First-principles data

Crystal, Symmetry, Case, Method, Result, measured
cubic Laves phase NpNi₂, -, -, GGA-PBEsol, density of states within about 0.2 eV of the Fermi level 1.999 states/eV per atom; spin polarisation near the Fermi level 65.20 %; largest spin moment on one atom 3.333 μB, -
intermetallic Hf₆SnBi₂, "P6̄2m, no. 189", -, HSE06, density of states within about 0.2 eV of the Fermi level 0.279 states/eV per atom; shear modulus (Hill average) 42.19 GPa; Young's modulus (Hill average) 113.0 GPa; elastic constant C11 176.3 GPa; elastic constant C12 111.0 GPa; elastic constant C13 79.94 GPa, -
NbV2Ge6, C222, -0.75% biaxial strain in the (010) plane, OFR2, density of states within about 0.2 eV of the Fermi level 0.529 states/eV per atom, -
L10 FeNi, -, under uniaxial strain of +2.4% in the [001] direction, LDA, density of states within about 0.2 eV of the Fermi level 0.701 states/eV per atom; mean Fermi velocity 4.152 10⁵ m/s; spin polarisation near the Fermi level -20.13 %; largest spin moment on one atom 2.407 μB, "unstrained Fe0.5Ni0.5 (alloy, Fm-3m): ordered moment 2.54 μB (single crystal, for Fe, 300 K, disordered, neutron scattering)"